DFT results

α-cristobalite SiO₂(101) slab with single (Q3) silanols at a coverage of 4.9 nm⁻², surface O atom (bonded to Si, and to Al of the adsorbate; 0.4 Å below the adsorbate-free surface's top heavy atom) beside the adsorbed product of the step Al-O-H* + HfCl4 → Al-O-HfCl3* + HCl (earlier: AlMe3 monomer binds at O-H and loses Me as CH4, then H2O replaces the grafted group's Me with OH, releasing CH4 (twice)), 0.61 nm⁻² coverage by r2SCAN+rVV10 (remark: the product may have lower forms) → O–Si bond length 1.59 Å, O–Al bond length to the adsorbate 1.71 Å